DFT (r2SCAN) run on Ta2LuScO8 (P2) finished: average Sc-site bond length (8 nearest neighbors) = 2.396 Å